Calculated properties

barium orthotitanate (I4/mmm), neutral interstitial hydrogen atom, 35-atom supercell; DFT (PBE); largest shift of a host atom 0.050 Å
ordered Ga0.5Al1.5O3 (R3), neutral interstitial lithium atom, 40-atom supercell; DFT-LDA; largest shift of a host atom 0.300 Å
B6 N5 P1 (P31m), neutral nitrogen self-interstitial, 36-atom supercell; DFT (PBEsol); largest shift of a host atom 0.587 Å
Eu3Sb5O12 (I-43m), neutral O interstitial, 40-atom cell; DFT (PBEsol); largest shift of a host atom 0.170 Å
Y2AlInN4 (R3m), neutral Y interstitial, 32-atom cell; DFT (PBEsol); largest shift of a host atom 2.225 Å
Ba1 Cl1 K3 Se2 (P4/mmm), neutral potassium self-interstitial, 28-atom supercell; DFT (PBEsol); largest shift of a host atom 0.562 Å
fluorite-type Al2Cu (Fm-3m), neutral N interstitial, 24-atom cell; DFT (PBEsol); largest shift of a host atom 0.341 Å
CaZrNb2O8 (C2), neutral O vacancy (site 1 of 4), 24-atom cell; DFT (PBE); largest shift of a host atom 0.217 Å
silicon dioxide (P1), neutral interstitial lithium atom, 24-atom supercell; DFT (PBEsol); largest shift of a host atom 0.169 Å
alpha-cadmium diphosphide, neutral missing phosphorus atom (site 1 of 2), 24-atom supercell; DFT (r2SCAN); largest shift of a host atom 0.353 Å
barium disulfide (C2/c), neutral interstitial oxygen atom, 24-atom supercell; DFT (r2SCAN); largest shift of a host atom 0.342 Å
Mg1 Pb1 Se1 Te1 (R3m), neutral interstitial lithium atom, 28-atom supercell; DFT (r2SCAN); largest shift of a host atom 0.259 Å
ordered SnSi1.5Ge1.5C (P1), neutral missing silicon atom (site 3 of 3), 30-atom supercell; DFT (PBE); largest shift of a host atom 1.911 Å
Ca1 Cd3 (Pm-3m), neutral cadmium self-interstitial, 32-atom supercell; DFT (r2SCAN); largest shift of a host atom 0.774 Å
Mg1 Se2 Sr1 (R-3m), neutral interstitial lithium atom, 28-atom supercell under -1.5% (0001) biaxial strain ({111} of the parent cubic lattice); DFT (PBEsol); largest shift of a host atom 0.253 Å
SiGe2N4 (I-42d), neutral N interstitial, 28-atom cell; DFT (r2SCAN); largest shift of a host atom 0.561 Å
chalcopyrite magnesium silicon arsenide (I-42d), neutral interstitial hydrogen atom, 32-atom supercell; DFT (PBE); largest shift of a host atom 0.234 Å
Ba1 I1 P1 Sr1 (R3m), neutral iodine self-interstitial, 28-atom supercell; DFT (PBEsol); largest shift of a host atom 3.772 Å
MnS (R-3m), neutral O interstitial, 28-atom cell; DFT (PBEsol); largest shift of a host atom 0.683 Å
zirconium mononitride (P63/mmc), neutral nitrogen self-interstitial, 36-atom supercell; DFT (PBEsol); largest shift of a host atom 0.653 Å
MoN (P63/mmc), neutral N interstitial, 32-atom cell; DFT (PBEsol); largest shift of a host atom 0.775 Å
Al3 B1 Ga2 N6 (P31m), neutral interstitial oxygen atom, 36-atom supercell; DFT (PBEsol); largest shift of a host atom 0.537 Å
Ga1 N6 Sc5 (P-3m1), neutral interstitial fluorine atom, 48-atom supercell; DFT (r2SCAN); largest shift of a host atom 2.148 Å
Cl1 Ga1 Te1 (Pnnm), neutral tellurium self-interstitial, 24-atom supercell; PBE+D3(BJ); largest shift of a host atom 2.038 Å
Ruddlesden–Popper potassium tetrafluoronickelate, neutral potassium self-interstitial, 28-atom supercell; DFT (PBEsol); largest shift of a host atom 0.435 Å
TaMoSSe3 (P3m1), neutral H interstitial, 24-atom cell; PBE+D3(BJ); largest shift of a host atom 0.038 Å
NiSi3P4 (I-42m), neutral Si interstitial, 32-atom cell; DFT-LDA; largest shift of a host atom 1.735 Å
disilicon dinitride oxide (Cmc21), neutral silicon self-interstitial, 40-atom supercell; DFT (PBEsol); largest shift of a host atom 0.598 Å
rock-salt scandium phosphide (Fm-3m), neutral scandium self-interstitial, 32-atom supercell; DFT (PBEsol); largest shift of a host atom 0.371 Å
monoclinic InGaO3 (C2/m), neutral missing oxygen atom (site 1 of 3), 30-atom supercell; DFT (PBE); largest shift of a host atom 0.226 Å
Ga3 Hf5 (P63/mcm), neutral gallium self-interstitial, 32-atom supercell; DFT (PBEsol); largest shift of a host atom 0.257 Å
ordered Ga0.5Al0.5P (P-4m2), neutral phosphorus self-interstitial, 32-atom supercell; DFT (PBEsol); largest shift of a host atom 1.117 Å